Computed values

Calculations on a slab cut parallel to the (110) plane of Ru1 V4 W1 (thickness of about 8 Å, with substitution of the outermost Ru by Os) with DFT-PBEsol yield a work function of 4.84 eV. With DFT-PBEsol, we obtain for the Ta1 W3(010) surface in Immm (6.7 Å thick film) a work function of 4.89 eV.